{"compound": "trigonal W2ReO9", "space_group": "P-3m1", "method": "PBEsol", "cell length a [angstrom]": 5.367, "length of lattice vector c [angstrom]": 6.570}
{"compound": "monoclinic Ti3CuAl2(001) surface", "space_group": "P2/m", "system": "6.8 Å film", "method": "LDA", "remark": "doubtful: it includes the strain energy of another functional's geometry", "γ_surf [J/m2]": 1.98}
{"compound": "GaP", "system": "(110)-oriented film, about 8 Å thick", "method": "vdW-DF-C09", "ionization potential (IP) [eV]": 5.33}
{"compound": "tetragonal In2AlSbAs2", "space_group": "I-4m2", "system": "neutral V_Al, under -3% of biaxial strain in the (001) plane (on the ordered crystal's own axes), 30-atom cell, from the pure elements", "method": "PBE+D3(BJ)", "remark": "doubtful: it includes the strain energy of another functional's geometry", "ΔEf [eV]": 2.98}
{"compound": "hexagonal LaPtIn", "space_group": "P-62m", "system": "Pb_In, 16.7% Pb", "method": "r²SCAN", "cell length a [angstrom]": 7.762, "length of lattice vector c [angstrom]": 4.166, "mean dopant-site bond length (CN = 12) [angstrom]": 3.276, "ΔV/V (per-atom volumes) [%]": 0.725}
{"compound": "Cr3Si-type Ti3Pt", "system": "Hf_Ti, 1 in 24", "method": "PBE", "N(E) within ~0.4 eV of EF [states/eV per atom]": 1.130}
{"compound": "monoclinic V2TaAsS6", "space_group": "Cm", "system": "two-dimensional crystal, 1 layer", "method": "rev-vdW-DF2", "remark": "doubtful", "CBM depth below vacuum [eV]": 3.71}
{"compound": "Ag", "space_group": "R-3m", "system": "(0001) surface, 21.0 Å film", "lab value": "bulk Ag (Fm-3m): band gap 0 eV (a metal, no gap)", "method": "revPBE", "calculated bandgap [eV]": 0.00}